Simulation summary

crystal  space group  case  method  remark  result
Li4MoFe8 intermetallic  I4/m, No. 87  -  r²SCAN  -  largest atomic moment 2.88 μB; magnetisation 1.37 T; size of the spin polarisation at Fermi level 20 %; lead of parallel spins over the best other order 36 meV per magnetic atom
KCdCl3  Pnma  -  HSE06 with spin-orbit coupling  -  theoretical band gap 5.06 eV
ZnH(OH)  Pnma, No. 62  -  r²SCAN  -  volume 9.9 Å³/atom
SrCu9In2 intermetallic  P4/mbm, No. 127  (100) surface  r²SCAN  -  adsorption energy of whole NH3 in r2SCAN -0.77 eV
GaZr4C2S4  P2/m, No. 10  -  r²SCAN  -  density 5.18 g/cm³; cohesive energy 6.11 eV/atom; states at Fermi level 0.198 per eV per atom
TiRuTe (titanium ruthenium telluride)  F-43m, No. 216  (331) surface  r²SCAN  may be polar  surface energy 1.59 J/m2
CsBa2La18Cu32Au6  R-3m  -  r²SCAN  -  formation energy -0.29 eV/atom
ZrCoSi (zirconium cobalt silicide)  Pnma, No. 62  -  GGA-PBEsol  -  volume 14.4 Å³/atom